First-principles data

Calculations on ZnMo2O4 [Fd-3m] with r²SCAN+U yield a volume per atom of 12.0 A^3/atom.
With r²SCAN+rVV10, we obtain for C10H12N2O6S2 [P2_1/c] a volume per atom of 9.0 A^3/atom.
With r2SCAN meta-GGA, we obtain for YSc2Ni4Si4 [Immm] a volume per atom of 14.6 A^3/atom.
With r2SCAN meta-GGA, we obtain for ordered Sr0.5Ca0.5Si2 [P-3m1] a volume per atom of 22.4 A^3/atom.
Calculations on TlTiSn2Cl8 [P-1] with r²SCAN+U+rVV10 yield a volume per atom of 26.5 A^3/atom.
With r2SCAN meta-GGA, we obtain for Li2BrCl [P-4m2] a volume per atom of 22.6 A^3/atom.
With r2SCAN meta-GGA, we obtain for LaIr2SnP [P4/nmm] a volume per atom of 19.0 A^3/atom.
With r2SCAN meta-GGA, we obtain for Ca2Ni2Ge3 [Cmcm] a volume per atom of 17.9 A^3/atom.
Calculations on Ba3Ir3In [Cmcm] with r2SCAN meta-GGA yield a volume per atom of 27.9 A^3/atom.
With r²SCAN+rVV10, we obtain for CaAg2SiSe4 [I222] a volume per atom of 23.8 A^3/atom.
With r2SCAN meta-GGA, we obtain for LuScN2 [R-3m] a volume per atom of 12.3 A^3/atom.
With r²SCAN+rVV10, we obtain for Y2Te5 [Cmcm] a volume per atom of 29.6 A^3/atom.
With r2SCAN meta-GGA, we obtain for Bi3Cu2Sb3O14 [R-3m] a volume per atom of 12.7 A^3/atom.
With r2SCAN meta-GGA, we obtain for Rb2Mg3ScF12 [R-3m] a volume per atom of 15.5 A^3/atom.
Calculations on Ca4HfNb3N8 [R-3m] with r2SCAN meta-GGA yield a volume per atom of 12.3 A^3/atom.
Calculations on Rh2PtBi4 [Fdd2] with r2SCAN meta-GGA yield a volume per atom of 23.8 A^3/atom.
Calculations on Rb2UTaS6 [R-3m] with r²SCAN+rVV10 yield a volume per atom of 26.8 A^3/atom.
With r²SCAN+U, we obtain for Mn3Fe2Sb(PO4)6 [P1] a volume per atom of 12.3 A^3/atom.
Calculations on Mg2MnRhAs2 [Ibam] with r2SCAN meta-GGA yield a volume per atom of 17.0 A^3/atom.
With r2SCAN meta-GGA, we obtain for Sr2NiZn6 [P-3m1] a volume per atom of 19.6 A^3/atom.
Calculations on Na2PuAlH8 [P2/m] with r2SCAN meta-GGA yield a volume per atom of 10.1 A^3/atom.
With r²SCAN+rVV10, we obtain for Rb3NaU2Se6 [C2/m] a volume per atom of 31.1 A^3/atom.
Calculations on RbAm2Cl6 [P-31m] with r²SCAN+rVV10 yield a volume per atom of 34.1 A^3/atom.
With r2SCAN meta-GGA, we obtain for MgGa3 [I4/mmm] a volume per atom of 17.9 A^3/atom.
Calculations on Ag2ZnGaS4 [I-4] with r2SCAN meta-GGA yield a volume per atom of 21.3 A^3/atom.
With r2SCAN meta-GGA, we obtain for Li2YInS4 [P2/m] a volume per atom of 19.6 A^3/atom.
With r²SCAN+U, we obtain for BaFeF6 [I4/mmm] a volume per atom of 21.6 A^3/atom.
With r²SCAN+rVV10, we obtain for Sr2Rh3AuBi4 [P-4m2] a volume per atom of 24.6 A^3/atom.
Calculations on BaAg3Al5 [Cmcm] with r2SCAN meta-GGA yield a volume per atom of 20.9 A^3/atom.
With r2SCAN meta-GGA, we obtain for Rb3Rh2H9 [P6_3/mmc] a volume per atom of 16.3 A^3/atom.
Calculations on La2Ga2Te [R-3m] with r²SCAN+rVV10 yield a volume per atom of 27.7 A^3/atom.
With r²SCAN+rVV10, we obtain for BaSiAs2 [I-42d] a volume per atom of 26.7 A^3/atom.